Relaxed structures from a DFT study of these cases:
- a Si dangling bond (backed by three Si) with added NH2 near the interface of Al2O3 on Si(001)
- a Si dangling bond (backed by three Si) near the interface of Al2O3 on Si(001)

They can include metastable forms and reference structures, such as a clean host or a free molecule. Learned potentials proposed many of the starting structures, and made any amorphous part.

A periodic cell (Al54H5NO93Si104), relaxed in r2SCAN:
257
Lattice="10.8885 0 0 0 10.8885 0 0.0498 0.3116 31.9149" pbc="T T T"
O 1.449 4.243 0.031
O 4.037 7.093 0.101
Si 8.367 2.577 0.545
Si 0.235 5.293 0.521
Si 5.108 5.92 0.527
Si 6.007 10.427 0.489
Si 7.739 8.761 0.63
Si 10.695 0.439 0.677
Si 2.563 3.188 0.682
Si 3.045 8.255 0.708
Si 6.867 1.335 1.837
Si 1.384 6.961 1.796
Si 6.809 6.972 1.831
Si 1.434 1.549 1.947
Si 9.566 4.163 1.869
Si 9.495 9.694 1.875
Si 4.106 4.338 1.972
Si 4.315 9.677 1.994
Si 5.517 2.839 3.142
Si 2.846 0.156 3.223
Si 8.209 5.59 3.153
Si 0.038 8.313 3.163
Si 8.21 0.134 3.34
Si 0.011 2.855 3.312
Si 2.71 5.659 3.299
Si 5.547 8.268 3.364
Si 6.861 4.216 4.533
Si 1.423 9.673 4.537
Si 4.16 1.538 4.589
Si 1.387 4.247 4.632
Si 9.563 6.957 4.552
Si 9.571 1.499 4.671
Si 4.111 6.957 4.661
Si 6.886 9.641 4.699
Si 0.079 0.125 5.949
Si 5.498 5.56 5.936
Si 5.496 0.159 5.979
Si 2.776 2.876 5.955
Si 8.2 2.89 5.966
Si 0.027 5.613 5.962
Si 2.755 8.337 5.967
Si 8.253 8.283 6.003
Si 1.42 1.497 7.317
Si 6.859 1.52 7.341
Si 4.141 4.226 7.311
Si 9.566 4.244 7.328
Si 6.854 6.92 7.323
Si 1.407 6.967 7.327
Si 4.119 9.682 7.33
Si 9.619 9.667 7.327
Si 2.762 0.14 8.694
Si 8.249 0.146 8.673
Si 0.042 2.859 8.67
Si 5.488 2.884 8.684
Si 2.788 5.593 8.665
Si 8.216 5.588 8.701
Si 0.066 8.326 8.699
Si 5.492 8.305 8.671
Si 4.131 1.508 10.017
Si 1.414 4.228 10.009
Si 9.577 6.981 10.035
Si 6.882 9.666 10.017
Si 9.583 1.504 10.075
Si 6.858 4.227 10.056
Si 4.146 6.938 10.054
Si 1.406 9.675 10.082
Si 5.54 0.177 11.339
Si 0.054 5.608 11.346
Si 2.758 2.849 11.364
Si 8.187 2.855 11.428
Si 5.547 5.61 11.431
Si 2.773 8.292 11.408
Si 8.221 8.319 11.422
Si 0.04 0.137 11.466
Si 4.212 9.682 12.646
Si 4.175 4.169 12.678
Si 9.549 4.294 12.692
Si 1.421 1.523 12.789
Si 6.836 1.482 12.822
Si 1.391 6.921 12.759
Si 6.918 6.964 12.845
Si 9.527 9.677 12.841
Si 10.859 2.953 14.037
Si 2.833 5.511 13.987
Si 2.898 11.003 14.022
Si 10.881 8.253 14.141
Si 5.544 8.42 14.094
Si 5.464 2.865 14.162
Si 8.286 5.57 14.225
Si 8.147 0.144 14.262
Si 4.171 6.952 15.237
Si 1.48 9.653 15.28
Si 1.453 4.199 15.353
Si 9.491 1.674 15.483
Si 6.834 4.204 15.541
Si 4.116 1.477 15.556
Si 9.606 6.936 15.692
Si 6.768 9.683 15.721
Si 0.478 0.593 16.279
Si 2.154 2.279 16.534
Si 2.698 8.119 16.58
Si 5.698 5.916 16.663
Si 0.533 5.798 16.767
Si 7.982 8.109 17.037
Si 5.591 0.431 17.104
Si 7.948 2.735 17.055
O 1.57 7.035 17.149
O 6.85 6.926 17.324
O 6.979 1.371 17.52
O 3.634 8.695 17.744
H 4.899 5.369 17.775
H 0.117 9.979 18.024
N 0.15 10.991 17.966
O 2.097 2.282 18.191
O 0.467 5.015 18.206
H 10.135 0.446 18.304
O 8.565 8.788 18.385
O 8.262 3.359 18.488
O 5.178 0.394 18.74
Al 1.533 0.689 19.274
Al 1.082 3.554 19.262
Al 7.019 0.888 19.425
Al 3.495 8.503 19.473
O 1.889 9.795 19.451
O 8.791 0.624 19.631
O 2.515 4.594 19.603
O 5.339 7.672 19.65
O 0.37 2.014 19.797
O 5.457 4.705 19.844
Al 1.171 5.983 19.765
O 7.895 5.648 19.86
Al 6.224 6.226 20.021
Al 8.659 9.607 19.971
O 10.699 7.166 20.113
O 2.258 7.373 20.082
Al 7.561 3.816 20.158
O 6.563 2.294 20.327
O 6.922 10.162 20.308
Al 4.404 0.29 20.432
O 2.835 1.083 20.486
Al 0.902 8.664 20.458
Al 3.929 4.42 20.58
O 0.276 4.638 20.573
Al 9.812 1.634 20.691
Al 9.118 6.614 20.713
O 4.257 9.491 20.748
O 10.27 9.663 20.74
Al 5.93 8.78 20.954
O 8.152 8.127 21.088
O 9.038 3.158 21.178
O 4.122 3.018 21.632
O 6.138 6.609 21.799
O 5.24 0.741 21.938
Al 2.755 1.928 22.041
O 3.427 5.481 22.011
O 10.55 0.925 22.108
Al 5.841 2.5 22.093
O 6.906 4.056 22.071
Al 10.444 4.432 22.153
O 9.084 5.682 22.243
O 1.375 9.173 22.172
O 1.493 3.139 22.404
Al 10.647 10.027 22.537
Al 4.67 6.466 22.742
O 6.226 9.142 22.728
O 7.373 1.673 22.924
Al 8.191 8.443 22.887
Al 6.678 10.937 22.922
Al 8.315 3.134 22.983
Al 2.179 4.659 22.986
O 0.726 5.625 23.048
Al 7.214 5.582 23.1
O 9.994 8.305 23.172
O 2.146 0.906 23.326
O 3.997 7.958 23.269
O 8.362 10.214 23.26
Al 0.41 1.821 23.54
O 10.059 3.183 23.466
Al 2.443 8.745 23.45
O 5.291 2.733 23.979
O 5.483 5.579 24
Al 10.904 6.997 23.954
O 7.658 7.152 23.968
O 7.938 4.355 24.319
Al 4.989 9.181 24.28
O 10.773 10.785 24.281
O 2.99 4.131 24.438
O 5.747 10.826 24.51
O 1.471 7.825 24.609
Al 4.753 4.21 24.715
O 3.216 9.772 24.714
Al 9.145 10.473 24.851
Al 2.132 0.433 25.08
Al 5.068 1.418 25.092
O 1.026 2.055 25.314
O 10.253 6.157 25.361
Al 8.867 5.064 25.596
O 3.435 1.567 25.691
Al 7.399 7.677 25.654
O 5.711 8.291 25.654
O 8.556 9.041 25.716
Al 2.315 3.152 25.857
O 8.565 0.609 26.191
Al 1.993 8.426 26.233
O 1.448 10.208 26.449
O 4.497 4.342 26.494
O 7.722 6.099 26.455
O 5.868 2.008 26.568
O 1.849 4.906 26.566
O 9.869 4.224 26.814
O 3.469 7.435 26.772
Al 0.278 5.739 26.919
Al 3.395 5.699 27.069
Al 7.354 1.368 27.174
O 0.792 7.512 27.206
Al 5.187 8.111 27.425
Al 8.228 9.749 27.377
O 2.737 2.885 27.734
Al 4.726 2.861 27.684
O 7.244 8.288 27.693
Al 0.41 10.858 27.744
Al 9.671 2.974 27.992
O 9.939 9.721 27.973
O 7.959 2.647 28.173
Al 7.61 6.587 28.18
O 7.051 10.887 28.218
O 10.616 1.517 28.334
O 5.651 6.538 28.267
O 4.677 9.425 28.386
O 9.426 6.89 28.549
Al 10.637 8.128 28.506
O 0.508 5.222 28.687
O 4.429 1.351 28.78
Al 1.903 4.192 28.863
O 3.316 5.274 28.852
O 1.797 10.936 28.935
Al 2.7 1.538 28.951
O 5.6 3.771 28.962
Al 5.453 10.753 29.12
O 7.955 5.218 29.298
Al 5.001 5.394 29.42
Al 7.283 3.629 29.531
Al 9.806 5.404 29.622
O 9.897 3.508 29.684
O 1.642 2.692 29.891
O 0.566 8.574 29.906
Al 10.848 2.072 30.177
Al 1.405 9.94 30.378
O 5.709 10.918 30.838
O 0.394 0.427 31.029
O 5.532 5.552 31.034
O 7.531 3.153 31.154
O 10.286 6.012 31.17
H 8.207 8.697 31.159
H 3.429 2.877 31.517
O 2.634 9.624 31.498
O 9.786 1.984 31.882

A periodic cell (Al54H5NO93Si104), relaxed in r2SCAN:
257
Lattice="10.8885 0 0 0 10.8885 0 0.0498 0.3116 31.9149" pbc="T T T"
O 1.449 4.245 0.031
O 4.036 7.095 0.102
Si 8.366 2.579 0.546
Si 0.235 5.295 0.522
Si 5.107 5.922 0.528
Si 6.006 10.429 0.49
Si 7.738 8.763 0.63
Si 10.694 0.441 0.678
Si 2.563 3.19 0.683
Si 3.044 8.256 0.708
Si 6.866 1.336 1.837
Si 1.383 6.962 1.797
Si 6.808 6.974 1.832
Si 1.434 1.551 1.948
Si 9.565 4.165 1.87
Si 9.495 9.695 1.875
Si 4.105 4.34 1.973
Si 4.314 9.679 1.994
Si 5.516 2.841 3.143
Si 2.845 0.158 3.223
Si 8.208 5.592 3.154
Si 0.037 8.315 3.163
Si 8.209 0.136 3.341
Si 0.011 2.857 3.313
Si 2.709 5.661 3.3
Si 5.547 8.27 3.365
Si 6.86 4.218 4.533
Si 1.422 9.675 4.538
Si 4.159 1.54 4.59
Si 1.386 4.249 4.633
Si 9.562 6.959 4.553
Si 9.57 1.501 4.672
Si 4.11 6.959 4.662
Si 6.885 9.643 4.699
Si 5.497 5.562 5.937
Si 0.079 0.127 5.95
Si 5.495 0.161 5.979
Si 2.776 2.878 5.955
Si 8.199 2.892 5.967
Si 0.026 5.615 5.963
Si 2.754 8.339 5.968
Si 8.252 8.285 6.004
Si 1.419 1.499 7.318
Si 6.858 1.522 7.342
Si 4.14 4.228 7.312
Si 9.566 4.246 7.329
Si 6.853 6.922 7.324
Si 1.406 6.969 7.328
Si 4.119 9.684 7.331
Si 9.618 9.669 7.328
Si 2.762 0.142 8.695
Si 8.249 0.148 8.674
Si 0.042 2.861 8.671
Si 5.487 2.886 8.684
Si 2.787 5.595 8.666
Si 8.215 5.59 8.701
Si 0.066 8.328 8.699
Si 5.492 8.307 8.672
Si 4.13 1.51 10.018
Si 1.413 4.23 10.009
Si 9.576 6.983 10.036
Si 6.881 9.668 10.018
Si 9.582 1.506 10.076
Si 6.857 4.229 10.057
Si 4.146 6.94 10.055
Si 1.405 9.677 10.083
Si 5.539 0.18 11.34
Si 0.053 5.61 11.347
Si 2.758 2.851 11.364
Si 8.186 2.856 11.429
Si 5.546 5.612 11.432
Si 2.773 8.293 11.408
Si 8.22 8.321 11.423
Si 0.039 0.139 11.466
Si 4.211 9.684 12.647
Si 4.174 4.171 12.679
Si 9.548 4.296 12.693
Si 1.421 1.525 12.79
Si 6.835 1.484 12.823
Si 1.39 6.923 12.76
Si 6.918 6.966 12.845
Si 9.526 9.679 12.841
Si 10.859 2.955 14.037
Si 2.833 5.513 13.988
Si 2.898 11.005 14.023
Si 10.881 8.255 14.142
Si 5.544 8.422 14.094
Si 5.463 2.867 14.163
Si 8.285 5.572 14.226
Si 8.146 0.146 14.263
Si 4.17 6.955 15.237
Si 1.479 9.655 15.28
Si 1.452 4.201 15.354
Si 9.49 1.677 15.484
Si 6.833 4.207 15.542
Si 4.115 1.479 15.556
Si 9.606 6.938 15.693
Si 6.768 9.685 15.722
Si 0.476 0.595 16.28
Si 2.153 2.281 16.535
Si 2.697 8.122 16.58
Si 5.697 5.919 16.665
Si 0.532 5.8 16.768
Si 7.982 8.112 17.038
Si 5.591 0.434 17.105
Si 7.947 2.738 17.056
O 1.57 7.037 17.149
O 6.849 6.929 17.326
O 6.978 1.373 17.521
O 3.633 8.697 17.745
H 4.897 5.372 17.776
H 0.114 9.982 18.025
N 0.148 10.994 17.966
O 2.096 2.284 18.191
O 0.466 5.018 18.207
H 10.134 0.449 18.305
O 8.565 8.79 18.386
O 8.261 3.361 18.489
O 5.178 0.397 18.741
Al 1.531 0.691 19.275
Al 1.08 3.556 19.263
Al 7.018 0.891 19.426
Al 3.493 8.506 19.474
O 1.887 9.797 19.453
O 8.789 0.626 19.632
O 2.514 4.596 19.605
O 5.338 7.674 19.652
O 0.369 2.016 19.798
O 5.455 4.708 19.845
Al 1.17 5.985 19.766
O 7.893 5.65 19.861
Al 6.223 6.228 20.023
Al 8.658 9.609 19.972
O 10.697 7.168 20.114
O 2.257 7.376 20.083
Al 7.561 3.818 20.159
O 6.562 2.296 20.328
O 6.921 10.165 20.31
Al 4.403 0.293 20.433
O 2.834 1.086 20.487
Al 0.9 8.667 20.459
Al 3.927 4.423 20.581
O 0.273 4.64 20.574
Al 9.811 1.636 20.692
Al 9.117 6.616 20.715
O 4.255 9.494 20.749
O 10.269 9.665 20.741
Al 5.929 8.783 20.955
O 8.151 8.129 21.089
O 9.037 3.16 21.179
O 4.12 3.02 21.633
O 6.137 6.61 21.801
O 5.238 0.744 21.939
Al 2.753 1.93 22.041
O 3.425 5.483 22.012
O 10.549 0.927 22.109
Al 5.84 2.503 22.094
O 6.905 4.058 22.073
Al 10.443 4.434 22.155
O 9.082 5.684 22.244
O 1.373 9.175 22.174
O 1.491 3.141 22.405
Al 10.646 10.029 22.538
Al 4.668 6.468 22.743
O 6.224 9.144 22.729
O 7.372 1.675 22.925
Al 8.19 8.444 22.888
Al 6.677 10.939 22.922
Al 8.314 3.136 22.984
Al 2.178 4.661 22.987
O 0.725 5.627 23.049
Al 7.212 5.584 23.102
O 9.993 8.307 23.173
O 2.144 0.909 23.327
O 3.996 7.96 23.27
O 8.361 10.216 23.261
Al 0.408 1.822 23.541
O 10.057 3.185 23.467
Al 2.442 8.747 23.452
O 5.29 2.735 23.98
O 5.482 5.581 24.002
Al 10.903 6.999 23.955
O 7.657 7.154 23.969
O 7.936 4.357 24.321
Al 4.988 9.183 24.281
O 10.771 10.787 24.282
O 2.988 4.133 24.44
O 5.746 10.829 24.511
O 1.47 7.827 24.61
Al 4.752 4.212 24.717
O 3.214 9.775 24.715
Al 9.143 10.475 24.852
Al 2.131 0.435 25.081
Al 5.067 1.42 25.093
O 1.025 2.057 25.315
O 10.252 6.159 25.362
Al 8.866 5.066 25.597
O 3.434 1.57 25.692
Al 7.397 7.679 25.655
O 5.709 8.293 25.655
O 8.555 9.043 25.717
Al 2.313 3.154 25.858
O 8.563 0.611 26.192
Al 1.991 8.428 26.234
O 1.446 10.21 26.45
O 4.495 4.343 26.495
O 7.72 6.101 26.456
O 5.867 2.01 26.57
O 1.847 4.909 26.567
O 9.868 4.226 26.815
O 3.467 7.437 26.773
Al 0.277 5.74 26.92
Al 3.393 5.701 27.071
Al 7.352 1.369 27.175
O 0.79 7.514 27.208
Al 5.186 8.113 27.426
Al 8.227 9.75 27.378
O 2.735 2.887 27.735
Al 4.725 2.863 27.685
O 7.242 8.29 27.694
Al 0.408 10.86 27.745
Al 9.669 2.976 27.993
O 9.937 9.723 27.974
O 7.957 2.649 28.174
Al 7.609 6.589 28.182
O 7.05 10.889 28.219
O 10.615 1.519 28.334
O 5.649 6.54 28.268
O 4.675 9.427 28.386
Al 10.635 8.13 28.507
O 9.425 6.892 28.551
O 0.506 5.224 28.689
O 4.427 1.352 28.782
Al 1.901 4.194 28.865
O 3.314 5.275 28.853
O 1.796 10.938 28.936
Al 2.698 1.54 28.952
O 5.598 3.772 28.963
Al 5.451 10.754 29.121
O 7.953 5.22 29.298
Al 5 5.396 29.421
Al 7.281 3.631 29.532
Al 9.804 5.406 29.623
O 9.896 3.51 29.685
O 1.64 2.693 29.892
O 0.564 8.576 29.908
Al 10.846 2.074 30.178
Al 1.404 9.942 30.379
O 5.708 10.92 30.839
O 0.393 0.429 31.03
O 5.531 5.554 31.035
O 7.53 3.155 31.155
O 10.285 6.014 31.171
H 8.206 8.699 31.16
H 3.43 2.88 31.518
O 2.633 9.626 31.498
O 9.785 1.986 31.883

A periodic cell (Al54H5NO93Si104), relaxed in HSE06:
257
Lattice="10.8885 0 0 0 10.8885 0 0.0498 0.3116 31.9149" pbc="T T T"
O 1.427 4.23 0.085
O 4.024 7.093 0.129
Si 0.221 5.289 0.544
Si 5.1 5.926 0.537
Si 6.004 10.424 0.509
Si 8.368 2.581 0.555
Si 10.694 0.46 0.686
Si 2.547 3.184 0.718
Si 3.029 8.25 0.73
Si 7.735 8.767 0.665
Si 6.867 1.337 1.846
Si 1.374 6.957 1.819
Si 9.552 4.167 1.891
Si 6.796 6.978 1.852
Si 9.496 9.709 1.891
Si 1.423 1.554 1.984
Si 4.106 4.34 1.983
Si 4.305 9.678 2.006
Si 2.843 0.159 3.242
Si 5.518 2.842 3.153
Si 8.198 5.597 3.172
Si 0.034 8.321 3.177
Si 10.89 2.864 3.335
Si 2.71 5.661 3.313
Si 8.209 0.144 3.353
Si 5.54 8.275 3.38
Si 6.856 4.22 4.547
Si 4.16 1.544 4.6
Si 1.385 4.253 4.647
Si 9.559 6.965 4.563
Si 1.421 9.676 4.553
Si 9.565 1.507 4.69
Si 4.106 6.962 4.675
Si 6.884 9.649 4.707
Si 5.496 5.567 5.946
Si 0.079 0.132 5.959
Si 5.496 0.167 5.987
Si 2.777 2.882 5.964
Si 8.196 2.899 5.981
Si 0.026 5.623 5.971
Si 2.753 8.343 5.98
Si 8.251 8.291 6.012
Si 1.421 1.504 7.324
Si 4.141 4.233 7.319
Si 9.567 4.253 7.335
Si 6.854 6.928 7.329
Si 1.406 6.974 7.337
Si 4.121 9.69 7.337
Si 9.619 9.675 7.334
Si 6.858 1.527 7.351
Si 2.765 0.148 8.698
Si 8.253 0.155 8.677
Si 0.045 2.867 8.673
Si 5.488 2.893 8.69
Si 2.79 5.601 8.67
Si 8.219 5.598 8.705
Si 0.068 8.336 8.704
Si 5.495 8.314 8.674
Si 4.133 1.516 10.021
Si 1.419 4.235 10.01
Si 9.58 6.99 10.037
Si 6.887 9.674 10.018
Si 9.587 1.513 10.077
Si 6.861 4.237 10.057
Si 4.15 6.948 10.055
Si 1.41 9.685 10.085
Si 5.546 0.187 11.336
Si 0.062 5.617 11.343
Si 2.762 2.858 11.366
Si 8.192 2.865 11.424
Si 5.552 5.622 11.429
Si 2.78 8.302 11.406
Si 8.226 8.329 11.421
Si 0.047 0.148 11.465
Si 4.22 9.691 12.643
Si 4.181 4.182 12.674
Si 9.556 4.303 12.684
Si 1.427 1.532 12.791
Si 6.842 1.494 12.816
Si 1.399 6.93 12.754
Si 6.925 6.973 12.841
Si 9.534 9.687 12.834
Si 10.865 2.964 14.03
Si 2.842 5.524 13.983
Si 2.91 11.016 14.017
Si 10.89 8.263 14.131
Si 5.552 8.43 14.088
Si 8.156 0.156 14.249
Si 5.472 2.879 14.153
Si 8.298 5.582 14.213
Si 4.185 6.959 15.236
Si 1.457 4.21 15.342
Si 1.493 9.659 15.264
Si 4.127 1.492 15.545
Si 9.5 1.683 15.472
Si 6.85 4.216 15.526
Si 9.619 6.946 15.68
Si 6.784 9.696 15.705
Si 0.494 0.605 16.257
Si 2.16 2.292 16.519
Si 2.705 8.125 16.57
Si 5.722 5.927 16.654
Si 0.541 5.806 16.762
Si 7.96 2.746 17.041
Si 8 8.125 17.02
Si 5.614 0.448 17.083
O 1.571 7.046 17.122
O 6.868 6.947 17.295
O 7 1.378 17.497
O 3.618 8.702 17.749
H 4.947 5.37 17.777
N 0.177 11.007 17.945
H 0.149 9.997 18.005
O 2.087 2.3 18.172
O 0.485 5.031 18.205
H 10.164 0.455 18.289
O 8.579 8.799 18.368
O 8.263 3.36 18.477
O 5.203 0.412 18.714
Al 1.541 0.697 19.267
Al 1.091 3.556 19.261
Al 7.042 0.899 19.405
Al 3.455 8.531 19.473
O 1.871 9.799 19.468
O 8.807 0.623 19.618
O 2.514 4.596 19.622
O 5.34 7.662 19.68
O 0.385 2.014 19.802
Al 1.165 5.98 19.77
O 5.446 4.708 19.852
O 7.888 5.64 19.863
Al 8.662 9.604 19.96
Al 6.221 6.219 20.052
O 10.69 7.158 20.122
O 2.241 7.38 20.08
Al 7.569 3.81 20.152
O 6.568 2.292 20.316
O 6.932 10.173 20.287
Al 4.432 0.32 20.402
O 2.857 1.098 20.46
Al 0.885 8.659 20.467
Al 3.927 4.421 20.595
O 0.274 4.629 20.57
Al 9.822 1.63 20.686
Al 9.109 6.611 20.715
O 4.262 9.523 20.708
O 10.259 9.654 20.749
Al 5.924 8.811 20.928
O 8.144 8.124 21.078
O 9.038 3.149 21.168
O 4.128 3.013 21.638
O 6.151 6.575 21.825
O 5.248 0.744 21.924
Al 2.765 1.915 22.032
O 3.431 5.475 22.031
O 10.548 0.915 22.105
Al 5.851 2.497 22.09
O 6.914 4.043 22.073
Al 10.442 4.434 22.148
O 9.084 5.678 22.24
O 1.363 9.155 22.179
O 1.511 3.127 22.412
Al 10.641 10.02 22.541
O 6.219 9.142 22.706
Al 4.679 6.46 22.754
O 7.374 1.668 22.923
Al 8.183 8.434 22.878
Al 6.675 10.934 22.914
Al 8.321 3.129 22.972
Al 2.18 4.649 22.995
O 0.727 5.616 23.046
Al 7.215 5.572 23.104
O 9.986 8.297 23.176
O 2.142 0.886 23.307
O 3.998 7.957 23.261
O 8.352 10.203 23.261
O 10.066 3.176 23.445
Al 0.421 1.817 23.523
Al 2.438 8.73 23.45
O 5.293 2.73 23.983
O 5.484 5.572 24.015
Al 10.902 6.989 23.951
O 7.655 7.149 23.966
O 7.955 4.351 24.314
Al 4.984 9.176 24.274
O 10.765 10.777 24.278
O 2.983 4.144 24.462
O 5.734 10.82 24.493
O 1.472 7.811 24.609
Al 4.753 4.202 24.72
O 3.205 9.755 24.712
Al 9.139 10.458 24.849
Al 2.124 0.42 25.065
Al 5.071 1.412 25.088
O 1.036 2.045 25.297
O 10.271 6.141 25.362
Al 8.876 5.062 25.593
O 5.71 8.294 25.649
O 3.434 1.549 25.661
Al 7.397 7.675 25.652
O 8.56 9.028 25.712
Al 2.335 3.12 25.852
O 8.541 0.58 26.193
Al 1.995 8.421 26.23
O 7.735 6.1 26.449
O 4.513 4.334 26.496
O 1.452 10.205 26.453
O 5.863 1.988 26.575
O 1.857 4.869 26.636
O 9.87 4.219 26.814
O 3.472 7.427 26.77
Al 0.277 5.737 26.93
Al 3.423 5.694 27.074
Al 7.35 1.353 27.187
O 0.794 7.507 27.205
Al 5.199 8.11 27.427
Al 8.23 9.748 27.365
O 2.775 2.855 27.713
Al 4.743 2.857 27.697
O 7.244 8.284 27.68
Al 0.419 10.854 27.754
Al 9.67 2.974 27.996
O 9.94 9.722 27.957
O 7.961 2.639 28.172
Al 7.619 6.585 28.173
O 7.058 10.877 28.233
O 10.622 1.519 28.33
O 5.657 6.533 28.262
O 4.694 9.417 28.395
Al 10.636 8.134 28.498
O 9.427 6.897 28.557
O 0.499 5.229 28.692
O 4.444 1.348 28.804
Al 1.907 4.198 28.775
O 3.333 5.261 28.844
O 1.803 10.948 28.946
Al 2.715 1.543 28.956
O 5.617 3.77 28.97
Al 5.462 10.743 29.139
O 7.964 5.218 29.291
Al 5.012 5.392 29.423
Al 7.302 3.629 29.537
Al 9.811 5.408 29.629
O 9.893 3.505 29.683
O 1.65 2.72 29.85
O 0.556 8.61 29.89
Al 10.87 2.088 30.169
Al 1.403 9.956 30.389
O 5.715 10.901 30.856
O 0.41 0.458 31.043
O 5.523 5.572 31.039
O 7.539 3.167 31.165
O 10.287 6.002 31.183
H 8.209 8.699 31.2
H 3.385 2.858 31.544
O 2.606 9.613 31.524
O 9.79 1.999 31.895
